Formula; Space group; System; Method; Remark; Result
niobium dioxide; C2/m, monoclinic; p-type conduction; r2SCAN + SOC; The undoped crystal's own electrons and holes change the coefficient by 10 μV/K or more up to 10²¹ per cm³ at 300 K, up to 10²¹ at 600 K and up to 10²¹ at 900 K, and the second set's often at heavier doping and lower temperature too. Those values, of which some even have their sign reversed, hang on the overlap, and on giving electrons and holes the same relaxation time. r2SCAN can close a real gap. HSE06 gives these bands a gap of 0.33 eV; "highest power factor over relaxation time (300 K) 11 ×10¹⁰ W/(m K² s); highest power factor over relaxation time (600 K) 4.1 ×10¹⁰ W/(m K² s); highest power factor over relaxation time (900 K) 0.00022 ×10¹⁰ W/(m K² s)"
Ba2SrBN3; P4/mmm; holes; r2SCAN + SOC; The undoped crystal's own electrons and holes change the coefficient by 10 μV/K or more up to 10¹⁸ per cm³ at 900 K, and the second set's often at heavier doping and lower temperature too. Those values hang on the gap, and on giving electrons and holes the same relaxation time. r2SCAN usually makes a gap too narrow. HSE06 gives these bands a gap of 1.80 eV; "highest power factor over relaxation time (300 K) 43 ×10¹⁰ W/(m K² s); highest power factor over relaxation time (600 K) 85 ×10¹⁰ W/(m K² s); highest power factor over relaxation time (900 K) 110 ×10¹⁰ W/(m K² s)"
Sn8Ba3Li4; C2/m, monoclinic; n-type conduction; HSE06 + SOC; -; "highest power factor over relaxation time (300 K) 8.5 ×10¹⁰ W/(m K² s); highest power factor over relaxation time (600 K) 15 ×10¹⁰ W/(m K² s); highest power factor over relaxation time (900 K) 17 ×10¹⁰ W/(m K² s)"
YCu2ScO4; P-3m1; holes; HSE06 + SOC; -; "highest power factor over relaxation time (300 K) 33 ×10¹⁰ W/(m K² s); highest power factor over relaxation time (600 K) 63 ×10¹⁰ W/(m K² s); highest power factor over relaxation time (900 K) 83 ×10¹⁰ W/(m K² s)"
BeAs2; C2/c, monoclinic; p-type conduction; HSE06 + SOC; -; "highest power factor over relaxation time (with a coefficient of at least 100 microvolt per K, 300 K) 4.5 ×10¹⁰ W/(m K² s); highest power factor over relaxation time (with a coefficient of at least 100 microvolt per K, 600 K) 28 ×10¹⁰ W/(m K² s)"
Al2SrGeO6; C2/c, monoclinic; p-type conduction; r2SCAN + SOC; -; "highest power factor over relaxation time (300 K) 5.5 ×10¹⁰ W/(m K² s); highest power factor over relaxation time (600 K) 12 ×10¹⁰ W/(m K² s); highest power factor over relaxation time (900 K) 15 ×10¹⁰ W/(m K² s)"
NbS8P2; Cmce, orthorhombic; p-type conduction; HSE06 + SOC; The holes are so heavy that they may hop rather than move in bands, which the calculation assumes; "highest power factor over relaxation time (300 K) 2.0 ×10¹⁰ W/(m K² s); highest power factor over relaxation time (600 K) 1.2 ×10¹⁰ W/(m K² s); highest power factor over relaxation time (900 K) 0.80 ×10¹⁰ W/(m K² s)"
famatinite (Cu3SbS4); -; n-type conduction; r2SCAN + SOC; The undoped crystal's own electrons and holes change the coefficient by 10 μV/K or more up to 10²⁰ per cm³ at 300 K, up to 10²¹ at 600 K and up to 10²¹ at 900 K, and the second set's often at heavier doping and lower temperature too. Those values, of which some even have their sign reversed, hang on the overlap, and on giving electrons and holes the same relaxation time. r2SCAN can close a real gap. HSE06 gives these bands a gap of 0.43 eV; "highest power factor over relaxation time (300 K) 2.6 ×10¹⁰ W/(m K² s); highest power factor over relaxation time (600 K) 7.2 ×10¹⁰ W/(m K² s); highest power factor over relaxation time (900 K) 5.7 ×10¹⁰ W/(m K² s)"
Zn2SeS; R3m, rhombohedral; n-type conduction; HSE06 + SOC; -; "highest power factor over relaxation time (300 K) 1.7 ×10¹⁰ W/(m K² s); highest power factor over relaxation time (600 K) 4.6 ×10¹⁰ W/(m K² s); highest power factor over relaxation time (900 K) 8.2 ×10¹⁰ W/(m K² s)"
Ag2PbGeS4; Ama2; electrons; r2SCAN + SOC; The undoped crystal's own electrons and holes change the coefficient by 10 μV/K or more up to 10¹⁸ per cm³ at 900 K, and the second set's often at heavier doping and lower temperature too. Those values hang on the gap, and on giving electrons and holes the same relaxation time. r2SCAN usually makes a gap too narrow. HSE06 gives these bands a gap of 1.84 eV; "highest power factor over relaxation time (300 K) 9.8 ×10¹⁰ W/(m K² s); highest power factor over relaxation time (600 K) 22 ×10¹⁰ W/(m K² s); highest power factor over relaxation time (900 K) 31 ×10¹⁰ W/(m K² s)"
Bi2Ca2Sr2Se; I4/mmm, tetragonal; p-type conduction; r2SCAN + SOC; The undoped crystal's own electrons and holes change the coefficient by 10 μV/K or more up to 10¹⁸ per cm³ at 900 K, and the second set's often at heavier doping and lower temperature too. Those values hang on the gap, and on giving electrons and holes the same relaxation time. r2SCAN usually makes a gap too narrow. HSE06 gives these bands a gap of 0.48 eV; highest power factor over relaxation time (with a coefficient of at least 100 microvolt per K, 300 K) 2.4 ×10¹⁰ W/(m K² s)
SnZnCu2Se2S2; Fmm2, orthorhombic; n-type conduction; HSE06 + SOC; -; "highest power factor over relaxation time (with a coefficient of at least 100 microvolt per K, 300 K) 1.4 ×10¹⁰ W/(m K² s); highest power factor over relaxation time (with a coefficient of at least 100 microvolt per K, 600 K) 4.3 ×10¹⁰ W/(m K² s); highest power factor over relaxation time (with a coefficient of at least 100 microvolt per K, 900 K) 21 ×10¹⁰ W/(m K² s)"
CaBiO3; R3; electrons; HSE06 + SOC; -; "highest power factor over relaxation time (300 K) 10 ×10¹⁰ W/(m K² s); highest power factor over relaxation time (600 K) 27 ×10¹⁰ W/(m K² s); highest power factor over relaxation time (900 K) 46 ×10¹⁰ W/(m K² s)"
BeZnGe2N4; I-4, tetragonal; n-type conduction; r2SCAN + SOC; -; "highest power factor over relaxation time (300 K) 2.1 ×10¹⁰ W/(m K² s); highest power factor over relaxation time (600 K) 5.7 ×10¹⁰ W/(m K² s); highest power factor over relaxation time (900 K) 10 ×10¹⁰ W/(m K² s)"
K4ZnP2; R-3m; holes; r2SCAN + SOC; The undoped crystal's own electrons and holes change the coefficient by 10 μV/K or more up to 10¹⁸ per cm³ at 900 K, and the second set's often at heavier doping and lower temperature too. Those values hang on the gap, and on giving electrons and holes the same relaxation time. r2SCAN usually makes a gap too narrow. HSE06 gives these bands a gap of 1.69 eV; "highest power factor over relaxation time (300 K) 16 ×10¹⁰ W/(m K² s); highest power factor over relaxation time (600 K) 17 ×10¹⁰ W/(m K² s); highest power factor over relaxation time (900 K) 17 ×10¹⁰ W/(m K² s)"
rhombohedral barium titanate; R3m, rhombohedral; p-type conduction; r2SCAN + SOC; -; "highest power factor over relaxation time (300 K) 37 ×10¹⁰ W/(m K² s); highest power factor over relaxation time (600 K) 67 ×10¹⁰ W/(m K² s); highest power factor over relaxation time (900 K) 88 ×10¹⁰ W/(m K² s)"